Formula; Space group; System; Functional; Remark; Specific surface energy [J/m2]
trimolybdenum heptaantimonide; Im-3m, cubic; (1 1 1)-oriented surface; r²SCAN; -; 0.91
SnSiS4; C2/m; (111) surface; r²SCAN+rVV10; -; 0.25
SrCu3Zn2; P6/mmm; (10-10) surface; r²SCAN; -; 0.94
Cu2YLiP2; P-3m1, trigonal; (0001)-oriented surface, another termination; r²SCAN; -; 0.79
SnPtCaLi; F-43m, cubic; (1 0 0)-oriented surface; r²SCAN; perhaps lowered by a distortion; 0.72
Yb3SiO; Pnma, orthorhombic; (1 2 0)-oriented surface; r²SCAN+rVV10; -; 1.22
AlInO3; P63/mmc, hexagonal; (10-12)-oriented surface; r²SCAN+rVV10; -; 1.69
Zn2YCsSe4; P-3m1, trigonal; (0001)-oriented surface; r²SCAN+rVV10; -; 0.52